RPBE run on near-interface O vacancy in SiO2/Si(001), 0.0 Å into the Si from interface 1, total charge 0, reaction: Si-Si + HF → Si-F + H-Si (remark: one path at one site in one model; an end point may not be fully relaxed; the path dips below its end; not checked against measurements) finished: FS energy referenced to the separated reactants, neutral site and gas-phase HF = 0.52 eV